Calculated properties

ordered Ge0.5Si0.5C (space group No. 160) was studied in PBE, where its elastic constant C33 equals 471.5 GPa and its elastic constant C44 equals 144.9 GPa.
ScMnSe3 (space group No. 12) was studied in LDA, where its highest spin moment of any atom equals 3.340 μB.